When the perovskite compound CdZrO3 (stress-free, space group R3c, pseudocubic axes a ≤ b ≤ c) is calculated with r²SCAN+rVV10 (remark: not checked against measurements), the average Zr polar off-centering along a is 0.105 angstrom, the site-averaged Zr polar displacement δb is 0.105 angstrom, the polar displacement parallel to c averaged over zirconium sites is 0.105 angstrom and the ionic polarisation using formal charges is 44.4 μC/cm².
When RP-structured Ca3Zr2O7 ((001) film at 0% biaxial strain, space group Cmc21, the ideal Ruddlesden-Popper cell's axes a ≤ b) is calculated with LDA (remark: not checked against measurements), the average Zr polar off-centering along a is 0.042 angstrom, the site-averaged Zr polar displacement δb is 0.042 angstrom, the polar displacement parallel to c averaged over zirconium sites is 0.000 angstrom and the ionic polarisation using formal charges is 14.9 μC/cm².